Crystal & Case & Method & H···H distance at the TS (bond formation) [angstrom] & TS bond length of the new Al-N bond [angstrom] & Saddle-point distance R(N···H) of the bond broken in the reaction [angstrom] & Saddle-point distance R(Al···H) of the bond broken in the reaction [angstrom] & Lower bound on the imaginary barrier frequency ω‡ [cm⁻¹] \\
\hline
β-Si$_3$N$_4$(0001) (NH$_2$: 6.0/nm², NH: 6.0/nm²) & reaction N-H* + AlH3(NMe3) → N-AlH2(NMe3)* + H2 (first ligand exchange), 1.50 nm² cell & r2SCAN+rVV10 & 1.33 & 1.91 & 1.12 & 2.43 & 352 \\